Crystal & Symmetry & System & Theory & ¹⁷O C$_Q$ [MHz] & net spin within the atom's Voronoi cell [electrons] \\
\hline
monoclinic zirconia & P2$_1$/c, #14 & Zr-site Y next to Zr-site Hf, charge +1, spin 1, about C1 symmetry, nucleus: O with 2 Zr at 2.01 to 2.14 Å and 1 Y at 2.17 Å, 2.83 Å from the atom with the most spin & r2SCAN on HSE06 geometries & -0.91 & 0.056 \\